First-principles data

We ran RPBE//rev-vdW-DF2 on the reaction CH2CCCCH* → CHCCCCH* + H* on Mo(110) (remark: not checked against measurements) and found that its reaction energy for separately adsorbed reactants and products is -0.34 eV.

We ran r2SCAN+rVV10//rev-vdW-DF2 on the reaction Ru(CH3)Cp(CO)2* → Ru(CH2)Cp(CO)2* + H* on Ru(0001) (remark: this method puts whole depositions too far uphill) and found that its reaction energy for separately adsorbed reactants and products is -0.81 eV.